| formula | space group | case | functional | remark | result |
|---|---|---|---|---|---|
| cubic BaSnO3 | Pm-3m | (110) surface, ending in half a plane of O over BaSnO | r2SCAN meta-GGA | - | energy of filled surface states above the top of the valence band 0.42 eV; tensile surface stress τ averaged over in-plane directions 0.0 N/m |
| SmMoO4F | P2_1/c, #14 | (10-2) facet, outermost layer O, subsurface F and 2 O | r2SCAN meta-GGA | 4f levels left out | energy of filled surface states above the top of the valence band 0.20 eV; tensile surface stress τ averaged over in-plane directions 1.2 N/m |
| CaCN2 | Pnma, #62 | (100) facet, outermost layer N, subsurface C | r2SCAN meta-GGA | - | energy of filled surface states above the top of the valence band 0.12 eV; onset of empty surface states below the bulk CB edge 0.14 eV; tensile surface stress τ averaged over in-plane directions 0.0 N/m |
| Sr2Cu(BO3)2 | P21/c | (001) surface, ending in half a plane of Cu over O | r2SCAN meta-GGA | - | energy of filled surface states above the top of the valence band 0.22 eV; onset of empty surface states below the bulk CB edge 0.94 eV; tensile surface stress τ averaged over in-plane directions 0.6 N/m |
| AgRuO3 | R-3, #148 | (01-12) facet, outermost layer O, subsurface Ru | r2SCAN meta-GGA | - | energy of filled surface states above the top of the valence band 0.26 eV; tensile surface stress τ averaged over in-plane directions 0.0 N/m |
| CaBiVO5 | Pbca, #61 | (011) facet, outermost layer O, subsurface O, CaV, O, O and BiO2 | r2SCAN meta-GGA | - | energy of filled surface states above the top of the valence band 0.75 eV; onset of empty surface states below the bulk CB edge 0.28 eV; tensile surface stress τ averaged over in-plane directions -0.1 N/m |
| BiAlF6 | R-3, #148 | (11-20) facet, outermost layer F, subsurface 2 F | r2SCAN meta-GGA | - | energy of filled surface states above the top of the valence band 0.22 eV; onset of empty surface states below the bulk CB edge 0.35 eV; tensile surface stress τ averaged over in-plane directions 0.0 N/m |
| KNa2FeO3 | Pnma, #62 | (110) facet, outermost layer KFeO, subsurface Na4O4 | r²SCAN+U | - | energy of filled surface states above the top of the valence band 0.39 eV; onset of empty surface states below the bulk CB edge 1.57 eV; tensile surface stress τ averaged over in-plane directions 0.1 N/m |
| BaGeF6 | R-3, #148 | (10-10) facet, outermost layer F, subsurface F and F | r2SCAN meta-GGA | - | energy of filled surface states above the top of the valence band 0.52 eV; tensile surface stress τ averaged over in-plane directions 0.7 N/m |
| alpha-NaFeO2 | R-3m | (10-11) surface, ending in half a plane of Na over O | r²SCAN+U | - | energy of filled surface states above the top of the valence band 0.78 eV; tensile surface stress τ averaged over in-plane directions 1.1 N/m |
| ErZnAsO | P4/nmm, #129 | (101) facet, outermost layer As, subsurface ZnO | r2SCAN meta-GGA | 4f levels left out | energy of filled surface states above the top of the valence band 0.35 eV; tensile surface stress τ averaged over in-plane directions 1.1 N/m |
| RbCrO3Cl | P2_1/c, #14 | (001) facet, outermost layer O, subsurface RbCrCl | r2SCAN meta-GGA | - | energy of filled surface states above the top of the valence band 0.11 eV; tensile surface stress τ averaged over in-plane directions 0.2 N/m |
| MnPt3O6 | Cmmm, #65 | (100) facet, outermost layer a half-occupied layer of Pt, subsurface 2 O | r2SCAN meta-GGA | - | energy of filled surface states above the top of the valence band 0.21 eV; tensile surface stress τ averaged over in-plane directions -0.4 N/m |
| C6H5Br3Se | C2/c, #15 | (010) facet, outermost layer a half-occupied layer of Br, subsurface 2 Se | r²SCAN+rVV10 | - | energy of filled surface states above the top of the valence band 0.14 eV; tensile surface stress τ averaged over in-plane directions 0.1 N/m |
| Sm3MnAlS7 | P6_3, #173 | (11-20) facet, outermost layer a half-occupied layer of S, subsurface S (out of SmS2), Sm, SmS (out of SmS2), a half-occupied layer of S and Sm | r2SCAN meta-GGA | 4f levels left out | energy of filled surface states above the top of the valence band 0.14 eV; onset of empty surface states below the bulk CB edge 0.20 eV; tensile surface stress τ averaged over in-plane directions -0.1 N/m |
| Bi2CoO3(SO4) | Pbcm, #57 | (100) facet, outermost layer a half-occupied layer of O, subsurface S, a half-occupied layer of O and 2 O | r²SCAN+U+rVV10 | - | energy of filled surface states above the top of the valence band 0.20 eV; tensile surface stress τ averaged over in-plane directions 0.0 N/m |
| low-BaSi2O5 | - | (100) facet, outermost layer Ba, subsurface 2 O | r2SCAN meta-GGA | - | energy of filled surface states above the top of the valence band 0.20 eV; tensile surface stress τ averaged over in-plane directions -0.1 N/m |
| RbLiF2 | C2/c | (001) surface, ending in Rb over F | r2SCAN meta-GGA | - | energy of filled surface states above the top of the valence band 0.54 eV; tensile surface stress τ averaged over in-plane directions 0.3 N/m |
| CaSiTeO6 | P312 | (0001) surface, ending in half a plane of Ca over 3 O | r2SCAN meta-GGA | - | energy of filled surface states above the top of the valence band 0.28 eV; tensile surface stress τ averaged over in-plane directions -1.5 N/m |
| SrZnNi(PO4)2 | P-1 | (001) surface, ending in Sr over O | r²SCAN+U | - | energy of filled surface states above the top of the valence band 0.10 eV; onset of empty surface states below the bulk CB edge 0.20 eV; tensile surface stress τ averaged over in-plane directions 0.2 N/m |
| Sr2GeSe2S2 | Ama2 | (110) surface, ending in Se over S | r²SCAN+rVV10 | - | energy of filled surface states above the top of the valence band 0.16 eV; tensile surface stress τ averaged over in-plane directions 0.7 N/m |
| K2Ca(SO4)2·H2O | P21/m | (011) surface, ending in H (out of H2O) over O, OH (out of H2O) and O | r2SCAN meta-GGA | - | energy of filled surface states above the top of the valence band 0.14 eV; tensile surface stress τ averaged over in-plane directions 0.3 N/m |
| KPO3NH3 | P2_1/c, #14 | (011) facet, outermost layer O, subsurface OH | r2SCAN meta-GGA | - | energy of filled surface states above the top of the valence band 0.72 eV; onset of empty surface states below the bulk CB edge 0.27 eV; tensile surface stress τ averaged over in-plane directions 0.1 N/m |
| Er(SeO3)Cl | Pnma, #62 | (010) facet, outermost layer O, subsurface ErSeOCl | r2SCAN meta-GGA | 4f levels left out | energy of filled surface states above the top of the valence band 0.23 eV; tensile surface stress τ averaged over in-plane directions 0.5 N/m |